DFT-HSE06 run on alpha-trisilicon tetranitride (P31c), substitutional Ce impurity at the Si site, at the 6c position, 4 × N at ⟨d⟩ = 1.74 Å (remark: this charge state isn't settled) finished: distance between Ce and its nearest neighbor N in the +2 charge state = 2.04 Å, Ce dopant offset from the lattice site at q = +2 = 0.48 Å, distance between Ce and its nearest neighbor N in the 0 charge state = 2.09 Å, Ce dopant offset from the lattice site at q = 0 = 0.22 Å, distance between Ce and its nearest neighbor N in the -1 charge state = 2.28 Å, Ce dopant offset from the lattice site at q = -1 = 2.16 Å